Simulation summary

compound  space group  theory  heat of formation [eV/atom]
LiMg  P-6m2, #187  OFR2  0.0
Ti$_{4}$ZnSiC$_{2}$  P-6m2, #187  DFT (PBEsol)  -0.7
Ta$_{2}$Ti$_{3}$Ge  R-3m, #166  hybrid DFT (HSE06)  -0.1
MgAu2SiSe4  I-42m  hybrid DFT (HSE06)  -0.5